First-principles data

crystal & symmetry & case & theory & remark & result \\
\hline
Al & Fm$\bar{3}$m, No. 225 & isolated 0.69 nm thick (111) slab, 3 layers of atoms, upper face decorated with ordered chlorine adatoms (7.3 nm⁻²), J ∥ [10$\bar{1}$], T = 300 K & DFT (r2SCAN) & not checked against measurements; partly reconstructed from the ideal cut; the adsorbed atoms are so close that they probably repel and overlap & ballistic conductance per width (Fermi level shifted by -0.2 eV) 12.4 G₀/nm; ballistic conductance per width (Fermi level shifted by -0.1 eV) 12.7 G₀/nm; ballistic conductance per width (Fermi level shifted by +0.1 eV) 13.5 G₀/nm; ballistic conductance per width (Fermi level shifted by +0.2 eV) 13.7 G₀/nm \\
Al3Sc & Pm-3m & free-standing 0.71 nm thick (111) film, 3 atomic layers, with 3.5 O atoms/nm² adsorbed in an ordered layer on the top face, 300 K, current along [1-21] & DFT (r2SCAN) & not checked against measurements & ballistic conductance per width (Fermi level shifted by -0.2 eV) 3.98 G₀/nm; ballistic conductance per width (Fermi level shifted by -0.1 eV) 3.78 G₀/nm; ballistic conductance per width (Fermi level shifted by +0.1 eV) 3.13 G₀/nm; ballistic conductance per width (Fermi level shifted by +0.2 eV) 3.07 G₀/nm \\
MoSi2 & I4/mmm & free-standing 1.17 nm thick (001) film, 9 atomic layers, both faces Si-terminated and cut 1.29 Å above the next Mo layer, with 9.7 O atoms/nm² adsorbed in an ordered layer on the top face, 300 K, current along [010] & RPBE on rescaled r²SCAN geometries & not checked against measurements; partly reconstructed from the ideal cut & ballistic conductance per width (Fermi level shifted by -0.2 eV) 4.85 G₀/nm; ballistic conductance per width (Fermi level shifted by -0.1 eV) 3.57 G₀/nm; ballistic conductance per width (Fermi level shifted by +0.1 eV) 4.96 G₀/nm; ballistic conductance per width (Fermi level shifted by +0.2 eV) 5.99 G₀/nm \\
nickel silicide NiSi & Pnma, No. 62 & isolated 0.5 nm thick (010) slab, conduction along [001] at 300 K, 3 atomic planes thick & PBEsol on rescaled r²SCAN geometries & not checked against measurements & ballistic conductance per width (Fermi level shifted by -0.2 eV) 4.09 G₀/nm; ballistic conductance per width (Fermi level shifted by -0.1 eV) 4.13 G₀/nm; ballistic conductance per width (Fermi level shifted by +0.1 eV) 5.22 G₀/nm; ballistic conductance per width (Fermi level shifted by +0.2 eV) 5.67 G₀/nm \\
Au & Fm$\bar{3}$m, No. 225 & isolated 0.41 nm thick (100) slab, conduction along [001] at 300 K, 2 atomic planes thick & RPBE on rescaled r²SCAN geometries & not checked against measurements & ballistic conductance per width (Fermi level shifted by -0.2 eV) 5.13 G₀/nm; ballistic conductance per width (Fermi level shifted by -0.1 eV) 5.24 G₀/nm; ballistic conductance per width (Fermi level shifted by +0.1 eV) 5.46 G₀/nm; ballistic conductance per width (Fermi level shifted by +0.2 eV) 5.57 G₀/nm \\
palladium silicide Pd$_2$Si & P$\bar{6}$2m, No. 189 & isolated 0.56 nm thick (10$\bar{1}$0) slab, 7-atomic-layer slab, both surfaces Pd-terminated, unrelaxed spacing of 0.34 Å to the subsurface Si layer, T = 300 K, transport along [1$\bar{2}$10] & PBEsol on rescaled r²SCAN geometries & not checked against measurements & ballistic conductance per width (Fermi level shifted by -0.2 eV) 3.44 G₀/nm; ballistic conductance per width (Fermi level shifted by -0.1 eV) 2.98 G₀/nm; ballistic conductance per width (Fermi level shifted by +0.1 eV) 2.04 G₀/nm; ballistic conductance per width (Fermi level shifted by +0.2 eV) 2.03 G₀/nm \\
Cu & Fm$\bar{3}$m, No. 225 & isolated 4.95 nm thick (111) slab, conduction along [10$\bar{1}$] at 300 K, 24 atomic planes thick & RPBE on rescaled r²SCAN geometries & not checked against measurements & ballistic conductance per width (Fermi level shifted by -0.2 eV) 71.1 G₀/nm; ballistic conductance per width (Fermi level shifted by -0.1 eV) 71.5 G₀/nm; ballistic conductance per width (Fermi level shifted by +0.1 eV) 72.7 G₀/nm; ballistic conductance per width (Fermi level shifted by +0.2 eV) 72.8 G₀/nm \\
NbAs & I41md & free-standing 1.77 nm thick (001) film, 12 atomic layers, unlike faces with the top one Nb-terminated, 300 K, current along the more conductive in-plane <100> axis & DFT (r2SCAN) & not checked against measurements; magnetic here, unlike the bulk, perhaps spuriously & ballistic conductance per width (Fermi level shifted by -0.2 eV) 7.04 G₀/nm; ballistic conductance per width (Fermi level shifted by -0.1 eV) 6.20 G₀/nm; ballistic conductance per width (Fermi level shifted by +0.1 eV) 4.94 G₀/nm; ballistic conductance per width (Fermi level shifted by +0.2 eV) 4.76 G₀/nm \\
Mo3Si & Pm-3n & free-standing 0.43 nm thick (100) film, 3 atomic layers, both faces Mo/Si-terminated, 300 K, current along the more conductive in-plane <100> axis & DFT (r2SCAN) & not checked against measurements; magnetic here, unlike the bulk, perhaps spuriously & ballistic conductance per width 5.10 G₀/nm; ballistic conductance per cross-sectional area 0.923 ×10¹⁵ S/m²; ratio to the bulk's ballistic conductance per area 1.12; ratio to the bulk's conductivity (at the same constant relaxation time) 0.935; share of the ballistic conductance in the majority spin channel 43 % \\
intermetallic NiAl & Pm$\bar{3}$m, No. 221 & isolated 3.04 nm thick (110) slab, conduction along [1$\bar{1}$0] at 300 K, 15 atomic planes thick & RPBE on rescaled r²SCAN geometries & not checked against measurements & ballistic conductance per width (Fermi level shifted by -0.2 eV) 35.2 G₀/nm; ballistic conductance per width (Fermi level shifted by -0.1 eV) 35.7 G₀/nm; ballistic conductance per width (Fermi level shifted by +0.1 eV) 35.9 G₀/nm; ballistic conductance per width (Fermi level shifted by +0.2 eV) 36.7 G₀/nm \\
cobalt silicide CoSi & P2$_1$3, No. 198 & isolated 0.62 nm thick (110) slab, 12-atomic-layer slab, Si-terminated on both sides, each cut 0.58 Å above the next Co/Si layer, transport along [1$\bar{1}$0] at 300 K & RPBE on rescaled r²SCAN geometries & not checked against measurements; functionals differ widely on its moments & ballistic conductance per width 2.77 G₀/nm; ballistic conductance per cross-sectional area 0.341 ×10¹⁵ S/m²; ratio to the bulk's ballistic conductance per area 4.52; ratio to the bulk's conductivity (at the same constant relaxation time) 5.39; share of the ballistic conductance in the majority spin channel 69 % \\
CoSi2 & Fm-3m & free-standing 0.75 nm thick (110) film, 4 atomic layers, with 5 Cl atoms/nm² adsorbed in an ordered layer on the top face, 300 K, current along [1-10] & RPBE on rescaled r²SCAN geometries & not checked against measurements & ballistic conductance per width 4.78 G₀/nm; ballistic conductance per cross-sectional area 0.487 ×10¹⁵ S/m²; ratio to the bulk's ballistic conductance per area 0.622; ratio to the bulk's conductivity (at the same constant relaxation time) 0.342; ratio to the clean film's ballistic conductance (along the same crystal direction) 0.667 \\